Simulation summary

| formula | system | functional | remark | result |
|---|---|---|---|---|
| diamond cubic Si | interstitial zinc, charge +1, spin 1/2, about Td symmetry, nucleus: Si with 4 Si at 2.35 to 2.36 Å, 4.54 Å from the atom with the most spin, mean of 12 alike | DFT-HSE06 | probably depends on the cell's size | ∫(ρ↑ − ρ↓) dV over the atom's Voronoi cell 0.010 electrons; Np↑ − Np↓ in the atom's PAW sphere 0.002 electrons |
| 4H-SiC | substitutional magnesium impurity at the silicon site, 4H polytype, charge -1, spin 1/2, on the quasi-cubic site of Si, about Cs symmetry, nucleus: C with 3 Si at 1.82 to 1.83 Å and 1 Mg at 2.08 Å, 3.45 Å from the atom with the most spin, mean of 2 alike | r²SCAN on HSE06 geometries | - | ∫(ρ↑ − ρ↓) dV over the atom's Voronoi cell 0.071 electrons |